Calculated properties

Q: What does DFT (PBEsol) give for BeCdMg2S4 [#8]?
A: The mean atomic volume is 20.7 Å3/atom.

Q: What does PW91 give for CSi9 [I-4m2]?
A: The mean atomic volume is 18.4 Å3/atom.

Q: What does PBEsol+D3(BJ) give for Zn2PCl [#156] (+1.5% equibiaxial strain in (0001))?
A: The mean atomic volume is 21.0 Å3/atom.

Q: What does SevenNet-l3i5 (machine-learned potential) give for In2PAs [#115]?
A: The mean atomic volume is 28.0 Å3/atom.